Calculated properties

Sr and Si co-doped wurtzite GaN (25% and 25% of cation sites, respectively), zero external stress, random alloy modelled by one Ga$_{24}$Sr$_{12}$Si$_{12}$N$_{48}$ SQS; r2SCAN+rVV10; effective coordination number of Ga: 3.8; mean bond length of Ga: 1.961 Å; effective coordination number of Sr: 4.3; mean bond length of Sr: 2.466 Å; effective coordination number of Si: 3.6; mean bond length of Si: 1.751 Å
Be+Sn co-substituted GaN in the zinc blende structure (cation site fractions: Be 12.5%, Sn 12.5%), zero external stress, random alloy modelled by one Ga$_{36}$Be$_6$Sn$_6$N$_{48}$ SQS; r2SCAN+rVV10; effective coordination number of Ga: 4.0; mean bond length of Ga: 1.946 Å; effective coordination number of Sn: 4.0; mean bond length of Sn: 2.049 Å; effective coordination number of Be: 3.9; mean bond length of Be: 1.814 Å
zinc blende GaN with Li on 12.5% of the cation sites and Hf on 25% of the cation sites, stress-free, one quasi-random Ga30Hf12Li6N48 cell; r2SCAN+rVV10; effective coordination number of Ga: 3.8; mean bond length of Ga: 1.952 Å; effective coordination number of Li: 3.7; mean bond length of Li: 2.054 Å; effective coordination number of Hf: 3.9; mean bond length of Hf: 2.040 Å
Ca+Sn co-substituted GaN in the zinc blende structure (cation site fractions: Ca 25%, Sn 25%), zero external stress, random alloy modelled by one Ga$_{24}$Ca$_{12}$Sn$_{12}$N$_{48}$ SQS; r2SCAN+rVV10; effective coordination number of Ga: 3.8; mean bond length of Ga: 1.967 Å; effective coordination number of Sn: 3.9; mean bond length of Sn: 2.075 Å; effective coordination number of Ca: 4.0; mean bond length of Ca: 2.278 Å
wurtzite GaN with Cr on 25% of the cation sites, stress-free, one quasi-random Ga36Cr12N48 cell; r2SCAN+rVV10; effective coordination number of Ga: 4.0; mean bond length of Ga: 1.945 Å; effective coordination number of Cr: 4.0; mean bond length of Cr: 1.954 Å; effective coordination number of N: 4.0; mean bond length of N: 1.947 Å
planar-constrained hexagonal h-GaN with 12.5% of the cations replaced by Mg and 12.5% by Sn, zero external stress, random alloy modelled by one Ga$_{36}$Mg$_6$Sn$_6$N$_{48}$ SQS; r2SCAN+rVV10; effective coordination number of Ga: 3.6; mean bond length of Ga: 1.957 Å; effective coordination number of Sn: 4.5; mean bond length of Sn: 2.086 Å; effective coordination number of Mg: 4.1; mean bond length of Mg: 2.090 Å
planar-constrained hexagonal h-GaN with 8.33% of the cations replaced by Zn and 8.33% by Ge, zero external stress, random alloy modelled by one Ga$_{40}$Zn$_4$Ge$_4$N$_{48}$ SQS; r2SCAN+rVV10; effective coordination number of Ga: 3.5; mean bond length of Ga: 1.939 Å; effective coordination number of Zn: 3.2; mean bond length of Zn: 1.976 Å; effective coordination number of Ge: 4.1; mean bond length of Ge: 1.912 Å
Mg+Ge co-substituted GaN in the zinc blende structure (cation site fractions: Mg 12.5%, Ge 12.5%), zero external stress, random alloy modelled by one Ga$_{36}$Mg$_6$Ge$_6$N$_{48}$ SQS; r2SCAN+rVV10; effective coordination number of Ga: 4.0; mean bond length of Ga: 1.944 Å; effective coordination number of Ge: 3.9; mean bond length of Ge: 1.876 Å; effective coordination number of Mg: 4.0; mean bond length of Mg: 2.036 Å
Sr+Hf co-substituted GaN in the zinc blende structure (cation site fractions: Sr 12.5%, Hf 12.5%), zero external stress, random alloy modelled by one Ga$_{36}$Sr$_6$Hf$_6$N$_{48}$ SQS; r2SCAN+rVV10; effective coordination number of Ga: 3.9; mean bond length of Ga: 1.966 Å; effective coordination number of Hf: 3.9; mean bond length of Hf: 2.043 Å; effective coordination number of Sr: 4.0; mean bond length of Sr: 2.396 Å